Al3PAsSb in Cm, (010) surface plane, slab thickness = 6.1 Å; HSE06@PBE; calculated energy gap: 0.76 eV